r2SCAN+rVV10 gives P-4m2 AlInP2(112) [zincblende (110)] on P-4m2 CdZnTe2(100) [zincblende (110)] an interfacial work of separation of 0.466 J/m², a shortest distance across the interface of 2.49 Å and an interface dipole potential of 0.122 eV.
r2SCAN+rVV10 gives AlSb(111)B on top of Bi4Te3(10-14) an interfacial work of separation of 0.777 J/m², a shortest distance across the interface of 2.61 Å and an interface dipole potential of 0.280 eV.
r2SCAN+rVV10 predicts that ScAl3(111) on top of SmRh(111) has an interfacial work of separation of 2.98 J/m², a shortest distance across the interface of 2.47 Å and a Φ(ScAl3) − Φ(SmRh) of 0.604 eV.
r2SCAN+rVV10 predicts that BaAu2P4(001) on top of InF3(01-12) has an interfacial work of separation of 0.655 J/m², a shortest distance across the interface of 1.67 Å and an interface dipole potential of -0.0355 eV.
r2SCAN+rVV10 predicts that TaSi2(0001) on top of Ru(0001) has an interfacial work of separation of 5.61 J/m², a shortest distance across the interface of 2.49 Å and a Φ(TaSi2) − Φ(Ru) of -0.995 eV.
r2SCAN+rVV10 predicts that Bi(0001) on TiN(001) (rock salt structure) has an interfacial work of separation of 0.700 J/m², a work of adhesion Wad (at most 2γ_metal) of 0.622 J/m², a Young's contact angle of 0 deg and an interface distance d_int of 2.95 Å.
r2SCAN+rVV10 gives the WSe2 homobilayer (remark: this method failed a lab check: work of separation) a work of adhesion of 0.354 J/m².
r2SCAN+rVV10 predicts that IrO2(110) on top of cubic TaN(100) has an interfacial work of separation of 4.11 J/m², a shortest distance across the interface of 1.99 Å and a Φ(IrO2) − Φ(TaN) of 2.87 eV.
r2SCAN+rVV10 predicts that AgBr(110) on top of Ag2SO4(011) has an interfacial work of separation of 0.908 J/m², a shortest distance across the interface of 2.36 Å and an interface dipole potential of 0.142 eV.
r2SCAN+rVV10 gives Sm2O2Te(103) on top of orthorhombic CsPbBr3(010) an interfacial work of separation of 0.717 J/m², a shortest distance across the interface of 2.34 Å and an interface dipole potential of -0.757 eV.
r2SCAN+rVV10 gives AlP(100) on top of BaO(100) an interfacial work of separation of 1.65 J/m², a shortest distance across the interface of 1.78 Å and an interface dipole potential of 3.68 eV.
r2SCAN+rVV10 gives P6/mmm LaZn5(10-10) on R-3 CaSnO3(10-14), fit 2 (remark: this method failed a lab check: work of separation) an interfacial work of separation of 2.08 J/m².
r2SCAN+rVV10 predicts that CaHCl(001) on top of PbTe(100) has an interfacial work of separation of 0.228 J/m², a shortest distance across the interface of 3.53 Å and an interface dipole potential of -0.0733 eV.
r2SCAN+rVV10 predicts that InP(111)A on top of GaAs(111)B, lattice match 3 has an interfacial work of separation of 2.41 J/m², a shortest distance across the interface of 2.39 Å and an interface dipole potential of -0.544 eV.
r2SCAN+rVV10 predicts that AuSn(10-10) on top of PtSn(10-10) has an interfacial work of separation of 2.18 J/m², a shortest distance across the interface of 2.72 Å and a Φ(AuSn) − Φ(PtSn) of -0.254 eV.
r2SCAN+rVV10 gives rhombohedral MoS2(0001) on top of Se(10-10) an interfacial work of separation of 0.264 J/m², a shortest distance across the interface of 3.25 Å and an interface dipole potential of 0.105 eV.
r2SCAN+rVV10 predicts that LaSb5O12(10-14) on top of BaSnF6(01-12) has an interfacial work of separation of 0.579 J/m², a shortest distance across the interface of 2.32 Å and an interface dipole potential of 0.149 eV.
r2SCAN+rVV10 gives Ti3SiC2(0001) on top of Ti5Si3(10-10) an interfacial work of separation of 4.26 J/m², a shortest distance across the interface of 2.45 Å and a Φ(Ti3SiC2) − Φ(Ti5Si3) of 1.48 eV.
r2SCAN+rVV10 predicts that Sn(101) on top of IrSi(011), lattice match 4 has an interfacial work of separation of 1.92 J/m², a shortest distance across the interface of 2.63 Å and a Φ(Sn) − Φ(IrSi) of -0.835 eV.
r2SCAN+rVV10 predicts that CaF2(110) on top of AlF3(10-14) has an interfacial work of separation of 1.35 J/m², a shortest distance across the interface of 1.77 Å and an interface dipole potential of -4.12 eV.
r2SCAN+rVV10 gives Mg2Ge(111) on top of Si(100), lattice match 2 an interfacial work of separation of 1.19 J/m², a shortest distance across the interface of 2.56 Å and an interface dipole potential of -1.78 eV.
r2SCAN+rVV10 gives Al(111) on top of HfB2(0001) an interfacial work of separation of 3.64 J/m², a shortest distance across the interface of 2.75 Å and a Φ(Al) − Φ(HfB2) of -0.803 eV.
r2SCAN+rVV10 gives NdS(100) on top of Sr2TiO4(001), lattice match 2 (remark: this method failed a lab check: work of separation) an interfacial work of separation of 0.636 J/m².
r2SCAN+rVV10 gives FePd(001) on top of Cu(110), lattice match 3 an interfacial work of separation of 3.48 J/m², a shortest distance across the interface of 2.37 Å and a Φ(FePd) − Φ(Cu) of -0.0866 eV.